Calculated properties

Zn substituting for Ga near the interface of Al₂O₃ with the cation-terminated In₀.₅Ga₀.₅As(001) surface, depth 3.4 Å in In₀.₅Ga₀.₅As from interface 1, upper cation-terminated In₀.₅Ga₀.₅As(001)/Al₂O₃ interface / r2SCAN meta-GGA (remark: one site in one model; one charge is only metastable; the same calculation in HSE06 missed its lab check) / transition level above valence band of In0.5Ga0.5As (+1/-1) -0.37 eV
As on Ga's site near the interface of pseudomorphic In0.5Ga0.5As on InP(001), 5.2 Å into the In0.5Ga0.5As from interface 1, at a site bonded to 4 As / TASK (remark: one site in one model; the same calculation in HSE06 missed its lab check) / transition level above valence band of In0.5Ga0.5As (+2/+1) 0.13 eV / transition level above valence band of In0.5Ga0.5As (+1/0) 0.45 eV